* gas-phase dissociation Al(iBu)Cl2⁺ → AlCl2 + iBu⁺ (rearranged): ωB97M-V//ωB97X-D3(BJ) (remark: not checked against measurements) energy of dissociation at 0 K 0.60 eV
* O(2×2)/Ru(0001) surface with hcp-site O at 1/4 ML coverage, intact adsorbed aniline, θ = 0.99 nm⁻²: r2SCAN on r2SCAN+rVV10 geometries WF after adsorption 4.34 eV
* TiSi (titanium monosilicide) (Pnma), fluorine diffusing interstitially, direction of maximum diffusivity [010], in F2 at 1 bar, extrapolated from infinite dilution, compound phases not considered: PBEsol + harmonic transition-state theory on rescaled r2SCAN geometries and vibrations (remark: not checked against measurements; beyond the dilute limit, so only a formal value) log10 P (permeability in atoms/m/s, T = 100 °C) 11.7, log10 P (permeability in atoms/m/s, T = 400 °C) 14.4
* amorphous Si3N4 with 4.3 NH2 and 4.3 NH per nm², H2O adsorbed on a full inhibitor layer of methanesulfonic acid (bound by MeSO3H + NH2* → CH3SO3* + NH3; 3.4 per nm²), 1.16 nm² cell, gas at 10 Pa: transition-state theory on r2SCAN+rVV10 (remark: this method missed its lab check on layers' densities and losses; one patch of a glass that a learned potential made; the slab has a lower form) log10(θ) at adsorption-desorption equilibrium for the intact molecule, 250 °C, reactions ignored -6.0
* Si-terminated MnP-type RhSi(011) with an adlayer of CHC (axes b < a < c), cell cross-section 1.58 nm^2: RPBE//rev-vdW-DF2 (remark: not checked against measurements) adsorbate formation energy averaged over the layer, 0.6 nm⁻², with chemical potentials set by CH4(g) and H2(g) 3.91 eV, adsorbate formation energy averaged over the layer, 2.5 nm⁻², with chemical potentials set by CH4(g) and H2(g) 3.89 eV, adsorbate formation energy averaged over the layer, 3.2 nm⁻², with chemical potentials set by CH4(g) and H2(g) 4.06 eV, adsorbate formation energy averaged over the layer, 8.8 nm⁻², with chemical potentials set by CH4(g) and H2(g) 4.51 eV, adsorbate formation energy averaged over the layer, 10.1 nm⁻², with chemical potentials set by CH4(g) and H2(g) 4.59 eV
* Gd-doped zinc-blende GaN (16.7% of cations replaced), cell and ions relaxed to zero stress, single Ga40Gd8N48 SQS cell: r2SCAN+rVV10 (remark: not checked against measurements) total energy difference with respect to the wurtzite phase 45.0 meV per formula unit
* planar-constrained hexagonal h-Al0.83Sc0.17N with 8.33% of the cations replaced by Ga, cell and ions relaxed to zero stress, single Al36Sc8Ga4N48 SQS cell: HSE06 on r2SCAN+rVV10 geometries (remark: not checked against measurements) VBM relative to wurtzite, aligned at the anions 1.27 eV, LUMO level relative to the wurtzite phase's LUMO, aligned at the anions -0.30 eV
* dehydrated a-SiO2 surface carrying free OH groups (1.4 per nm²) alongside strained, exposed Si atoms, C atom (in C5H5; bonded to H and 2 C, and to Si of the surface) of reacted MgCp2 (split into C5H5Mg (on O) and C5H5 (on Si)), θ = 0.69 nm⁻²: r2SCAN on r2SCAN+rVV10 geometries (remark: one small patch, and a learned potential made the glass; the surface is metastable, as it has a lower form; other products may be lower) initial-state Bader charge of C (no core hole) -0.70 e, Bader charge on C in the core-hole state, including the charge of the hole -1.45 e, increase in the adsorbate's Bader electron population with the core hole (an overestimate of the charge transfer) 0.19
* ferroelectric Pca21-phase ZrO2 with uncompensated V_O (1.56% of O sites), Pbcm-mediated uniform switching, O displaced through the metal planes, Zr32O63 supercell, no external stress: r2SCAN+rVV10 average relative displacement of anions and cations on polarization reversal 0.694 Å, effective charge per anion over the polarisation reversal path -2.02 e
* amorphous InGaO_x (In/Ga = 1/5), O atom (bonded to 2 In and 1 Ga; 3.17 Å from the defect) at interstitial H (charge -1; as H on metal; nearest metals Ga at 1.7 Å, In at 2.3 Å, Ga at 2.5 Å, In at 2.8 Å and In at 3.1 Å): r2SCAN (remark: not checked against measurements; a learned potential made the glass; usually not the lowest form at this charge; without the cell's charged background, about 0.2 eV higher per unit of positive charge; with the core hole its sign may differ) initial-state O 1s core-level binding energy shift relative to the O average in the defect-free film -0.34 eV, O 1s BE shift (initial state only, same atom, defective minus pristine) -0.03 eV
* the aqueous cleavage of the Ge-O bond of GeCl3-OGeH3 (a cluster model of GeO2) by HCl, 3 further explicit waters, etchant at 1 mol/L, its parts already together, associative path: ωB97M-V/SMD//B3LYP-D4 (remark: this method missed its lab check; the change with temperature is unreliable) activation free energy at 80 °C (largest rise from the reactants or any earlier minimum) 61.5 kJ/mol, log10 k (Eyring, per bond, k in s⁻¹, 80 °C, 1 M preassociated etchant) 3.8
* InTe (indium(II) telluride) (Fm-3m), at the r2SCAN equilibrium geometry: r2SCAN + Boltzmann transport with a constant mean free path (remark: not checked against measurements; without dispersion, so weakly bound layers or chains may lie too far apart) transverse orbital magnetoresistance Δρ/ρ at Bλ = 100 T nm (averaged over three axes) 0.092 %, transverse orbital magnetoresistance Δρ/ρ at Bλ = 1000 T nm (averaged over three axes) 4.2 %, orbital Δρ/ρ (B ∥ I, three-axis average, Bℓ = 100 T nm) 0.026 %, orbital Δρ/ρ (B ∥ I, three-axis average, Bℓ = 1000 T nm) 1.7 %
* In-Ga-Zn oxide (amorphous, 1:2:1 metal atomic ratio), O atom (bonded to 1 In and 2 Ga; 1.57 Å from the defect) at interstitial H (charge +1; as a hydroxyl; nearest metals Ga at 2.5 Å, Ga at 2.5 Å, In at 2.6 Å, Ga at 2.9 Å and Ga at 3.3 Å): r2SCAN (remark: such values missed their lab check; a learned potential made the glass; the sign means little, as η is near 1) ¹⁷O C_Q 2.99 MHz, electric field gradient asymmetry parameter 0.93
* pseudomorphic AlAs on GaAs(001), As atom (bonded to 4 Ga at 2.46 Å; 9.2 Å into the GaAs from the interface) in a stack: HSE06 (remark: one small model of the interface) IAO atomic charge of arsenic in the electronic ground state -0.08 e
* TiSi2 (Fddd), interstitial Br, most stable site, Br takes a site of Si and pushes that atom out, Br next to 5 Ti and 10 Si, host Si displaced off the lattice sites: r2SCAN (remark: rough, from a coarse k-mesh) V_rel 24.1 Å^3
* ferroelectric t-KNbO3(001) (P4mm) between (001)-oriented palladium plates with no voltage across them, 17 cation planes thick, ending in NbO2, fcc Pd strained to fit the film, abrupt single-domain model: spin-polarized r2SCAN+rVV10 on geometries relaxed without spin (remark: the same calculation in r2SCAN+rVV10 missed its lab check; sensitive to the k-mesh; carriers spilled into the film in r2SCAN+rVV10, so barriers and fields reflect a pinned band edge, not the interface; includes any change in the interface's bonding) change in electron Schottky barrier height on polarization reversal (P away from minus toward the electrode) 0.33 eV
* ZnInGaO4 (R3m), Hf on Zn's site, ordered model, charge +2, no free-carrier scattering, 1e20 defects/cm³, averaged over directions: PBEsol (partly with r2SCAN force constants) + T-matrix and Boltzmann transport (remark: the same calculation in r2SCAN missed its lab check on dopants that give free carriers; the real, disordered material conducts heat much less well) κ_lat at 300 K with the defects modeled as pure mass disorder 18.4 W/(m·K)
* reaction Hf(N(CH3)2)* + H* → Hf* + HN(CH3)2* on Si-terminated HfSi(210) (axes b < c < a): r2SCAN+rVV10//rev-vdW-DF2 (remark: this method puts whole depositions too far uphill) reaction energy with each species adsorbed separately 0.81 eV
* a-Al2O3 slab with 7.2 surface OH per nm², reaction O-H* + Mo(NtBu)2(NMe2)2 → O-Mo(NtBu)2(NMe2)* + HNMe2 (Mo(NtBu)2(NMe2)2 = bis(tert-butylimido)bis(dimethylamido)molybdenum) at a full inhibitor layer of ethanol (bound by EtOH + OH* → C2H5O* + H2O; 5.4 per nm²), simulation cell cross-section 1.11 nm²: optB88-vdW//r2SCAN+rVV10 (remark: not checked against measurements; a surface atom is drawn up, over an unknown barrier; an unconfirmed saddle; one patch of a glass that a learned potential made; the slab has a lower form) ETS − E(separated reactants) 1.50 eV, transition-state destabilization by the inhibitor (positive if raised), inhibited minus uninhibited surface at their respective best sites 2.78 eV
* an isolated pair of neutral Cr and Xe atoms, lowest electronic state found, relative to the separate atoms: scalar-relativistic MP2 (remark: not checked against measurements) E_int at R = 0.45 Å 2820.5 eV, E_int at R = 0.5 Å 2049.7 eV, E_int at R = 0.6 Å 1113.0 eV, E_int at R = 0.7 Å 655.4 eV, E_int at R = 0.8 Å 412.0 eV, E_int at R = 0.9 Å 269.2 eV
* reaction CH3CH2C(O)CHCHCHCH* + O* → CH3CHC(O)CHCHCHCH* + OH* on the Rh(111) surface: r2SCAN+rVV10//rev-vdW-DF2 (remark: the same calculation in rev-vdW-DF2 missed its lab check; the barrier may be too low, as DFT didn't follow the whole path; the slab's lower magnetic state isn't used) reaction barrier referenced to the separately adsorbed reactants 0.95 eV
* the reaction Al(CH3CH(CH2)CH3)* + H* → Al* + CH3CH(CH3)CH3* on Al-terminated γ-TiAl(110): harmonic transition-state theory on r2SCAN+rVV10//rev-vdW-DF2 (remark: the same calculation in rev-vdW-DF2 missed its lab check on barriers; the slab's lower magnetic state isn't used) log10 of the forward rate coefficient in s⁻¹ per surface site at 200 °C, for unit coverages of the reactants -11.2, log10 of the forward rate coefficient in s⁻¹ per surface site at 300 °C, for unit coverages of the reactants -6.9, log10 of the forward rate coefficient in s⁻¹ per surface site at 400 °C, for unit coverages of the reactants -3.9, log10 kb (s⁻¹ per site, unit coverages) at 300 °C 1.6
* 1.85 at.% B-substituted Ge (Fd-3m, impurity density 8.1×10²⁰ cm⁻³), periodic dopants in the neutral charge state, undoped r2SCAN lattice vectors, spin-orbit effects omitted, bottom of the conduction band taken at L: HSE06 on r2SCAN geometries (remark: not checked against measurements) conduction valley offset ΔEΓ from the band edge (undoped host) -0.035 eV, shift of the Γ-point conduction band valley relative to EC after doping -0.006 eV, position of the conduction band's Δ minimum (k = 0.81 ΓX) with respect to Ec before doping 0.318 eV, doping-induced shift of the conduction band valley at 0.81 of the way from Γ to X relative to the band edge 0.007 eV
* hexagonal SiC (4H, P6₃mc) containing 3.8×10²⁰ Sn atoms/cm³ in place of 0.781% of the C atoms, periodically repeated neutral dopants, h site coordinated by 4 Si, r2SCAN lattice constants of the pristine host, site symmetry 3m, no SOC: LAK on r2SCAN geometries (remark: the same calculation in HSE06 missed its lab check; another form is close in energy, and other methods may prefer it; other states lie between the host-like edges) computed doped-minus-undoped band gap difference using the host-like band edges 0.034 eV
* an adlayer of Cp on Al/Rh-terminated RhAl(110), 1.01 nm² cell: r2SCAN+rVV10//rev-vdW-DF2 (remark: not checked against measurements) adsorbate formation energy averaged over the layer, 1.0 nm⁻², with chemical potentials set by CH4(g) and H2(g) 5.49 eV, adsorbate formation energy averaged over the layer, 2.0 nm⁻², with chemical potentials set by CH4(g) and H2(g) 5.45 eV, adsorbate formation energy averaged over the layer, 3.0 nm⁻², with chemical potentials set by CH4(g) and H2(g) 5.61 eV, adsorbate formation energy averaged over the layer, 4.0 nm⁻², with chemical potentials set by CH4(g) and H2(g) 5.80 eV
* bare Cu(111), F atom (bonded to Al, and to Cu of the surface; one of 2 alike) of intact adsorbed AlF3, coverage 1.14 per nm²: r2SCAN ΔSCF on r2SCAN+rVV10 geometries (remark: its lab check passed, but had no case like this) F 1s binding energy (referenced to the Fermi level, calibrated to one measured line) 684.23 eV
* Si44N62H26 supercell representing amorphous SiN:H with 20 at% H, reaction Si-H + NH3 → Si-NH2 + H2 of one molecule with one Si-H bond, on average for 3 bonds taken as representative: r2SCAN on r2SCAN+rVV10 geometries (remark: barely checked against measurements; the glass is a bond-switching model; probably about 0.2 eV too low, to judge by coupled cluster on molecules; at some sites it includes a lasting rearrangement of the glass) transition-state energy relative to the gas-phase molecule and pristine glass 2.13 eV
* Ag at the Cu(111)/TiN(111) coincidence interface with N-terminated TiN, 0.66 nm² of interface per solute atom, surface cell ratio 4:3, relative rotation 30°, residual TiN strain -2.4% / -2.4%: RPBE (remark: not checked against measurements; an idealized interface, with no sites tried inside the TiN) solute segregation energy to the lowest-energy site from a substitutional site in bulk Cu (negative if bound) -0.06 eV
* SiH4 adsorbed on Si-terminated tetragonal MoSi2(112): RPBE//rev-vdW-DF2 (remark: the same calculation in rev-vdW-DF2 missed its lab check) adsorption energy ΔE_ads (exothermic negative) 0.10 eV
* wurtzite zinc monoxide, zinc-site gold, charge +2, spin 1/2, about Cs symmetry, nucleus: Zn with 4 O at 1.93 to 2.05 Å, 2.03 Å from the atom with the most spin: HSE06 (remark: the isotropic part lacks core polarization) isotropic part of the zinc-67 hyperfine coupling -10.4 MHz, ⁶⁷Zn dipolar hyperfine coupling T (A∥ = a_iso + 2T) 0.50 MHz
* a-SiCN:H (39 at.% H, Si36N22C28H54), reaction Si-H + H2 → Si-H + H2 of one molecule with one Si-H bond, at one 1.49 Å bond picked as typical, with the attacked Si bonded to 1 H, 1 N and 2 C, and the leaving H to 1 Si, at the transition state: r2SCAN+rVV10 (remark: the glass is a bond-switching model; other bonds change too) q_Bader(attacked Si) 2.87 e, Bader charge on the leaving H atom -0.38 e, AIM charge on the attacking hydrogen atom from the reactant molecule -0.48 e, partial charge (Bader) on the transferred H 0.07 e
* C (Fd-3m), Hf on C's site: r2SCAN with HSE06 band edges (remark: such peaks were too low in GaN) emission peak energy for radiative electron capture in charge state +1 4.27 eV